formula  symmetry  system  functional  E_surf [J/m^2]
Ti₃Ru₄Zn(112̄0)  R3̄m  6.4 Å thick film  PBEsol  2.6